Calculated properties

crystal, space group, theory, result
GaAl3, I4/mmm, r²SCAN, bare Drude plasma energy 12.17 eV; minimum unscreened plasma energy over polarizations 11.96 eV; lowest volume plasmon energy Ep 15.23 eV; −Re(ε)/Im(ε) at a wavelength of 633 nm 1.9; solar-weighted absorptance of an optically thick sample 9 %; luminous transmittance of a 10 nm thick film 6 %
BaPd5Au7, Imm2, r²SCAN, Ba 5d partial density of states at the Fermi level per eV per Ba atom 0.19; Pd 4d partial density of states at the Fermi level per eV per Pd atom 0.56; Au 5d partial density of states at the Fermi level per eV per Au atom 0.10
Ba2CaWN4, Pbca, r²SCAN, average net Bader charge per Ba atom 1.43 e; average net Bader charge per Ca atom 1.50 e; average net Bader charge per W atom 2.26 e; average net Bader charge per N atom -1.65 e
Ta4ZnSiC2, P-6m2, r²SCAN, Drude plasma frequency 2.69 eV; rms electron group velocity at EF 3.45 ×10⁵ m/s; λ × ρ0 26.2 ×10⁻¹⁶ Ω m²; lowest free-carrier plasma energy 2.62 eV; maximum plasma energy ħω_p 2.84 eV; figure of merit ρλ along the optimal transport axis 24.7 ×10⁻¹⁶ Ω m²